Computed values

Compound	Symmetry	System	Functional	Remark	Result
Au₅SbSn	#123	-	PBEsol	-	D(E) averaged from about 0.2 eV below to about 0.2 eV above EF 0.413 states/eV per atom
CsGe₂H₆K	#6	-	PET-OMat-S (machine-learned potential)	-	Hill shear modulus 5.44 GPa; isotropic Young's modulus in the Voigt–Reuss–Hill (VRH) scheme 13.79 GPa; Poisson's ratio (Voigt–Reuss–Hill average) 0.268; aggregate compressional wave velocity VP 2.547 km/s; isotropic aggregate VS 1.435 km/s; Debye temperature from elastic constants 174.1 K
Cu₃Sn₄	#164	-	BEEF-vdW	doubtful: it includes the strain energy of another functional's geometry	formation energy per atom 0.1 eV per atom
AlGa₇Se₆Te₂	#156	-2% uniaxial strain along [1-100]	AK13	-	calculated lowest direct band-gap energy E_dir 1.935 eV
AlCd₂GaHf₂Ti₂	#25	-	SevenNet-0 (machine-learned potential)	-	Hill shear modulus 28.87 GPa; isotropic Young's modulus in the Voigt–Reuss–Hill (VRH) scheme 79.02 GPa; Poisson's ratio (Voigt–Reuss–Hill average) 0.369; aggregate compressional wave velocity VP 4.001 km/s; isotropic aggregate VS 1.825 km/s; Debye temperature from elastic constants 231.4 K
HgPb₄Se₅	#166	-	WC	-	calculated energy gap 0.5 eV
CoMgMn₂	#216	-	SOGGA	not the ground state	elastic constant C12 125.6 GPa; elastic constant C44 63.78 GPa; largest single-site spin moment (m_max) 3.271 μ_B; Poisson's ratio (Voigt–Reuss–Hill average) 0.392
B8 beryllium telluride	-	at 5 GPa	HSE06	-	mean atomic volume 18 A^3/atom